Formula  Space group  System  Method  Tensile surface stress averaged over directions [N/m]
GeSbTe3  R-3  (10-14) surface, ending in Te over Te, Sb and Ge  r2SCAN+rVV10  0.3
orthorhombic YPd  Cmcm, No. 63  (001) surface plane, top layer YPd, then YPd  r²SCAN  0.5